| compound | case | method | remark | highest harmonic vibrational frequency of the defect atoms (host fixed) [cm^-1] | q_Bader of that F [e] |
|---|---|---|---|---|---|
| F at an interstitial site in amorphous InGaZnO4 formed by cooling at 3 K/ps | charge -1, as a fluoride ion, with F bonded to Zn at 2.01 Å, In at 2.10 Å, Zn at 2.44 Å | r2SCAN | a learned potential made the glass | 468 | -0.81 |